Simulation summary

orthorhombic Pd2InP (Pmn2_1)
functional: MS2
remark: doubtful: it includes the strain energy of another functional's geometry
formation enthalpy: -0.43 eV atom⁻¹

orthorhombic TaRuIrCo (Pmmm)
functional: LAK
formation enthalpy: -0.32 eV atom⁻¹

CaGeMoO6 (P312)
functional: rVV10
formation enthalpy: -2.30 eV atom⁻¹

trigonal WTaSe2Te2 (P3m1)
functional: PBE+D3(BJ)
formation enthalpy: -0.42 eV atom⁻¹

ScIn3N4 (Pm)
functional: PET-OMat-S (machine-learned potential)
formation enthalpy: -0.39 eV atom⁻¹

tetragonal WVO4 (I-4m2), initialized in the F222 phase
functional: PBE
formation enthalpy: -2.08 eV atom⁻¹

tetragonal TiNiCoAl (P4mm)
functional: PBE
formation enthalpy: -0.52 eV atom⁻¹

trigonal Sn2Ge5Si5 (P3m1)
functional: LDA
remark: doubtful: it includes the strain energy of another functional's geometry
formation enthalpy: 0.08 eV atom⁻¹

orthorhombic InGaAlP3 (Imm2)
functional: PBE+D3
remark: doubtful: it includes the strain energy of another functional's geometry
formation enthalpy: -0.43 eV atom⁻¹

tetragonal RbCuTiN2 (P-4m2)
functional: PBEsol
formation enthalpy: -0.64 eV atom⁻¹

tetragonal In2AsSb (P-4m2)
functional: PBE
formation enthalpy: -0.15 eV atom⁻¹

monoclinic GaSb3Se3Te3 (Cm)
functional: PET-OMat-S (machine-learned potential)
remark: doubtful: it includes the strain energy of another functional's geometry
formation enthalpy: -0.19 eV atom⁻¹

monoclinic Ga2SbBr (Cm)
functional: PBEsol
remark: doubtful: it includes the strain energy of another functional's geometry
formation enthalpy: -0.23 eV atom⁻¹

orthorhombic MoO3 (Cmcm)
functional: LDA
remark: doubtful: it includes the strain energy of another functional's geometry
formation enthalpy: -2.17 eV atom⁻¹
measured: MoO3 (orthorhombic MoO3 type, Pnma): formation enthalpy = -180.3 kcal/mol (298 K)

Y3ScMg4 (Im-3m)
functional: r²SCAN+SOC
remark: doubtful: it includes the strain energy of another functional's geometry
formation enthalpy: -0.10 eV atom⁻¹

rhombohedral TiTaC (R3m)
functional: RPBE
formation enthalpy: -0.63 eV atom⁻¹